hexagonal lanthana, ruthenium at an interstitial site (Ru_i), chemical potentials referenced to the elemental phases by HSE06 hybrid DFT (remark: a lower state may be missing; a hybrid suits this metal reservoir poorly; not checked against measurements) => formation energy with the Fermi level at midgap 2.87 eV, energetically most favorable charge state, Fermi level halfway between VBM and CBM 2 e, energy of formation for net charge +4 with the electron chemical potential at the VBM -5.17 eV, energy of formation for net charge +3 with the electron chemical potential at the VBM -4.03 eV, energy of formation for net charge +2 with the electron chemical potential at the VBM -2.40 eV, energy of formation for net charge +1 with the electron chemical potential at the VBM 0.99 eV
diamond-cubic Ge (Fd-3m), interstitial F, with the pure elements as reservoirs by HSE06 hybrid DFT (remark: an unsure finite-size correction; a lower state may be missing; not checked against measurements) => formation energy with the Fermi level at midgap -1.73 eV, energetically most favorable charge state, Fermi level halfway between VBM and CBM -1 e, energy of formation for net charge +1 with the electron chemical potential at the VBM -1.55 eV, energy of formation for net charge -1 with the electron chemical potential at the VBM -1.35 eV